Simulation summary

Compound & Symmetry & Case & Method & Remark & Result \\
\hline
ordered Ta$_{1.5}$Nb$_{0.5}$O$_5$ & Pm, No. 6 & biaxially strained by -1% in the (001) plane & PBE+rVV10L & - & calculated bandgap energy 1.95 eV \\
BaSrPt10 & P6/mmm & +1% biaxial strain in the (0001) plane & DFT-PBE & - & cell parameter a 5.593 angstrom; c 8.700 angstrom; density 15.33 g/cm^3; ⟨d$_{NN}$⟩ 2.792 angstrom; shortest bond length from Ba to its first coordination sphere 3.229 angstrom; d$_{max}$ from Ba to its first coordination shell 3.548 angstrom \\
palladium ditelluride & Pbca, No. 61 & - & PET-MAD-S 1.6 (machine-learned potential) & doubtful: it includes the strain energy of another functional's geometry & E − E$_{pyrite}$ 3.090 meV per atom \\
NbAu & P4/nmm, No. 129 & - & PW91 & - & density of states within about 0.2 eV of the Fermi energy 0.664 states/eV per atom \\
FeNiBi$_2$ & Cmmm, No. 65 & uniaxially strained by +1.2% along [100] & DFT-PBEsol & - & cell parameter a 5.458 angstrom; b 9.728 angstrom; c 8.867 angstrom; density 11.27 g/cm^3; ⟨d$_{NN}$⟩ 2.721 angstrom; shortest bond length from Ni to its first coordination sphere 2.715 angstrom \\
Hf$_2$PtCu & P4/mmm, No. 123 & - & SevenNet-l3i5 (machine-learned potential) & - & lowest optical phonon frequency at Γ (imaginary shown as negative) 67.12 cm⁻¹ \\
PtPdNi$_2$ & P4mm, No. 99 & - & WC & - & density of states within about 0.2 eV of the Fermi energy 1.407 states/eV per atom; average Fermi velocity 2.655 10⁵ m/s; spin polarization near E$_F$ -59.42 %; maximum site-projected spin moment 0.823 Bohr magnetons \\
GeSi$_4$C$_4$Sn & P3m1, No. 156 & biaxially strained by +0.8% in the (11$\bar{2}$0) plane & GFN1-xTB (tight binding) & - & average volume per atom 13.6 Å³/atom \\